Lu3GaO6 (space group R-3) was studied in r²SCAN, where its V/N equals 12.8 Å³/atom. Within r2SCAN, of the electrons alone, at long wavelengths, Bi4Re2O13 (space group Pc) is found to have a birefringence δ of 0.044 and a refractive index of 2.040. CsCu3O2 (space group P-3m1) (temperature: 300, bands: hse06, carriers: holes, doping: 19) was studied in AMSET (r2SCAN's bands fitted to HSE06's, with spin-orbit coupling), where its p-type carrier mobility at 300 K computed with AMSET equals 4 cm² V⁻¹ s⁻¹, its hole mobility μh at 300 K along the second-highest-mobility axis (AMSET) equals 6 cm² V⁻¹ s⁻¹, its relative contribution of polar optical phonons to hole scattering in the pure crystal at 300 K equals 98 %, its intrinsic hole–polar-phonon scattering rate at 300 K equals 364.2 per ps, its μh (p = 10¹⁹ cm⁻³, 300 K, AMSET) equals 10 cm² V⁻¹ s⁻¹ and its AMSET electrical conductivity at 300 K for a hole concentration of 10¹⁹ cm⁻³ equals 15 S/cm. Within r2SCAN+rVV10, averaged at 300 K, SrSn3Se4 (space group R3m) is found to have an average hole effective mass of 0.10 m₀. Y2HfN3 (space group Immm) was studied in r²SCAN, where its net magnetization equals 0.00 μB per atom. Within r2SCAN+rVV10, MnZn2P2 (space group P-3m1) is found to have a largest atomic magnetic moment of 4.33 μ_B, a μ0M of 0.00 T and a lowest energy among non-FM spin configurations, referenced to FM of -36 meV per magnetic atom. Within r²SCAN, ilmenite-type calcium metaplumbate is found to have an enthalpy of formation of -1.96 eV/atom. Within GGA-PBE, PtZnSn (space group F-43m) is found to have a V/N of 20.2 Å³/atom. Within r²SCAN, CaZn(SCN)4 (space group C2) is found to have a net magnetization of 0.00 μB per atom. Within GGA-PBEsol, BaCdC4 (space group Fmmm) is found to have a V/N of 17.2 Å³/atom. Within r²SCAN, NaCrVO6 (space group P3) is found to have a net magnetization of 0.00 μB per atom. β-strontium dibromide was studied in DD-r2SCANH with spin-orbit coupling, where its calculated energy gap equals 6.83 eV. Within GGA-PBEsol, MgZnGa (space group P4/nmm) is found to have a V/N of 17.6 Å³/atom. Within HSE, Rb4BeP2 (space group R-3m) is found to have a calculated energy gap of 1.68 eV. GeAs2Te4 (space group R-3m) was studied in r2SCAN+rVV10 (remark: without LO-TO splitting), where its top zone-centre optical mode equals 197 cm^-1. Within HSE, trirutile LiNbWO6 is found to have a calculated energy gap of 3.91 eV. Rb (elemental rubidium) (space group P63/mmc) was studied in r2SCAN+rVV10, where its mass per unit volume equals 1.54 g/cm³, its energy relative to competing phases equals 1 meV/atom, its cohesive energy equals 0.83 eV/atom and its density of states at the Fermi level equals 0.87 per eV per atom. As measured, Rb (bcc (W type), Im-3m) has a cohesive energy of 81.6 kJ/mol (sublimation enthalpy). As measured, Rb (body-centered cubic, Im-3m) has a density of 1.532 g/cm³. Within r2SCAN+rVV10, Tl2IBr (space group Fm-3m) is found to have a wavenumber of the lowest optical phonon at the Γ point of 38 cm^-1, a highest zone-centre vibrational frequency including the LO shift of 99 cm^-1 and a mean infrared-active phonon frequency of 38 cm^-1. Within r²SCAN, Be2VO3F3 (space group C2) is found to have a mass per unit volume of 2.23 g/cm³, an energy relative to competing phases of 21 meV/atom and a cohesive energy of 5.63 eV/atom. Within time-dependent LDA, RbAlS2 (space group I4/mcm) is found to have a TDDFT principal electron energy-loss peak position of 20.6 eV. Y2PdAg2 (space group I4/mmm) was studied in r²SCAN, where its mass per unit volume equals 7.79 g/cm³, its energy relative to competing phases equals 35 meV/atom, its cohesive energy equals 4.14 eV/atom and its density of states at the Fermi level equals 0.48 per eV per atom. Within optB88-vdW, α-dibismuth tritelluride is found to have a net magnetization of 0.00 μB per atom. Mg2Cu2GeSi (space group P4mm) was studied in r²SCAN, where its electrical resistivity at 300 K equals 8.2 micro-ohm cm. Lu4Nb3VO16 (space group P1) was studied in r2SCAN+rVV10, where its enthalpy of formation equals -3.43 eV/atom.